1. clean (0001) surface of ruthenium, reaction [C4H6O2]H* + RuO4 → [C4H6O2]ORuO2(OH)* at a full inhibitor layer of butanoic acid (bound by nPrCOOH → C4H7O2* + ½ H2; 6.3 per nm²), 1.57 nm² cell: r2SCAN+rVV10 (remark: an unconfirmed saddle) reacting H···O separation at the transition state 1.07 angstrom, reacting C···O separation at the transition state 2.20 angstrom, reacting C···H separation at the transition state 1.60 angstrom
2. disordered RuO2 layer on Ru(0001), with 3.8 OH per nm² (a model of ruthenium's native oxide), reaction Ru(EtCp)2 → C14H17Ru* + H* (by C-H scission; Ru(EtCp)2 = bis(ethylcyclopentadienyl)ruthenium) at a full inhibitor layer of butylphosphonic acid (bound by BuPO3H2 + OH* → PC4H10O3* + H2O; 3.8 per nm²), less one molecule per cell,, 1.57 nm² cell: r2SCAN+rVV10 (remark: an unconfirmed saddle; one patch of a glass that a learned potential made; the reference layer relaxed to a lower form) reacting H···O separation at the transition state 1.00 angstrom, reacting C···H separation at the transition state 2.06 angstrom, reacting C···Ru separation at the transition state 2.21 angstrom